Computed values

We ran CAM-B3LYP on Mg2Se4Si (Fd-3m) and found that its cell volume per atom is 22.1 A^3/atom. We ran r2SCAN on BaCd4Sr (F-43m) and found that its cell volume per atom is 29.1 A^3/atom. We ran r2SCAN on Ag2CSc2 (R-3m) and found that its cell volume per atom is 17.3 A^3/atom. We ran PBEsol on NbRb2Se8TaTl4 (P-42m) and found that its cell volume per atom is 31.3 A^3/atom. We ran SevenNet-l3i5 (machine-learned potential) on CS3Sc4 (I4/mmm) and found that its cell volume per atom is 16.7 A^3/atom. We ran PBEsol on Cu2ZnTiS4 (Pmn21) and found that its cell volume per atom is 18.5 A^3/atom. We ran r2SCAN on Pd3Sr2 (Cmce) and found that its cell volume per atom is 23.4 A^3/atom. When CoSi2Zr3 (Pnma) is calculated with SevenNet-l3i5 (machine-learned potential), the cell volume per atom is 17.8 A^3/atom.